Crystal & Space group & Functional & Result \\
\hline
Sb4Se3 & Pnma & r²SCAN+D4 & shear modulus 6 GPa; Young's modulus 15 GPa \\
ZnZrNb$_2$O$_8$ & P2, no. 3 & r²SCAN+rVV10 & bulk modulus 167 GPa \\
ErNi2P2 & I4/mmm & Meep, on r²SCAN+rVV10 & wire-grid extinction ratio at 365 nm 26.9 dB; wire-grid transmittance at 365 nm 65 % \\
Ba4OF3 & R-3m & r²SCAN & bulk modulus 39 GPa \\